First-principles data

Formula & System & Functional & Remark & Gas-phase electronic part of the Gibbs energy barrier at 25 °C [kJ/mol] & Continuum solvation part of the Gibbs energy barrier at 25 °C [kJ/mol] & Zero-point part of the Gibbs energy barrier at 25 °C [kJ/mol] & Thermal enthalpy part of the Gibbs energy barrier at 25 °C [kJ/mol] & Entropic (-TΔS) part of the Gibbs energy barrier at 25 °C [kJ/mol] \\
\hline
aqueous reaction in which the ClO⁻ anion oxidizes the germanium–silicon bond of the SiGe model cluster GeH2(OH)-SiH3 & stepwise oxidation mechanism, 3 additional explicit waters, etchant concentration 1 mol/L & ωB97M-V/SMD//B3LYP-D4 & this method missed its lab check; only the oxidant's O transfer was searched, and its Cl transfer may be much faster; ωB97M-V's barriers for Ge and SiGe are far above those from measured etch rates & -69.2 & 46.4 & 11.7 & -3.2 & 59.9 \\